Calculated properties

Ag$_2$S$_3$ (Fdd2, No. 43) by HSEsol => computed lowest direct bandgap 1.97 eV, computed E$_{gap}$ with SO coupling 1.93 eV, density 4.47 g/cm3, decomposition energy (negative if stable) 56 meV atom⁻¹
Au$_2$(SeO$_3$)$_2$(SeO$_4$) (Cmc2$_1$, No. 36) by r2SCAN+rVV10 => modulus of rigidity (G) 21 GPa, E 53 GPa